Calculations on the gas-phase reaction ScCp2(NMe2) → ScCp2 + NMe2 with a collision-limit estimate on PBE0-D3(BJ) (remark: not checked against measurements) yield a log10 of the upper limit to the high-pressure-limit rate constant (s⁻¹) at 200 °C of -12.1, a log10 of the upper limit to the high-pressure-limit rate constant (s⁻¹) at 300 °C of -6.4 and a log10 of the upper limit to the high-pressure-limit rate constant (s⁻¹) at 400 °C of -2.5.
With a collision-limit estimate on ωB97M-V//PBE0-D3(BJ), we obtain for the gas-phase reaction HfCl3I → HfCl2I + Cl (remark: not checked against measurements) a log10 of the upper limit to the high-pressure-limit rate constant (s⁻¹) at 200 °C of -38.2, a log10 of the upper limit to the high-pressure-limit rate constant (s⁻¹) at 300 °C of -28.5 and a log10 of the upper limit to the high-pressure-limit rate constant (s⁻¹) at 400 °C of -21.7.